2H-WSe2 [P63/mmc], Be on W's site | G₀W₀@r2SCAN + r2SCAN+rVV10 relaxation energies (remark: a lower state may be missing; a doubtful quasiparticle; not converged with the cell's size; not checked against measurements) | transition level above valence band (-1/-2): 1.04 eV
bixbyite In2O3 [No. 206], Ni atom occupying an In lattice site (Ni_In), on the In site with 6 O neighbours at a mean 2.18 Å, net spin 0 μB at charge +1 and 1 μB at charge 0 | HSE06 (remark: a lower electronic state was found; such values missed their lab check) | relaxation energy (charge +1, from the geometry of charge 0): 1.05 eV | Huang Rhys factor (charge +1, from the geometry of charge 0): 23 | effective phonon energy (charge +1, along the +1/0 configuration coordinate): 42 meV | relaxation energy (charge 0, from the geometry of charge +1): 1.07 eV | Huang Rhys factor (charge 0, from the geometry of charge +1): 28 | effective phonon energy (charge 0, along the +1/0 configuration coordinate): 35 meV
single Ir atom on free-standing monolayer 1H-WSe2 with one Se of the top layer substituted by O | HSE06+rVV10 on r2SCAN+rVV10 geometries (remark: not checked against measurements; the saddle is unconfirmed; a trap on the path costs more to leave; from below, a trap on the path costs more to leave) | barrier to pass through the sheet from where it lands (from above): 1.09 eV | barrier to pass through the sheet from where it lands (from below): 1.47 eV
gas-phase dissociative electron attachment e⁻ + RuCpCl → RuCp + Cl⁻ | CCSD(T)//ωB97X-D3(BJ) (remark: not checked against measurements; some of this molecule's thresholds have a large triples correction) | thermochemical threshold energy at 0 K: 1.55 eV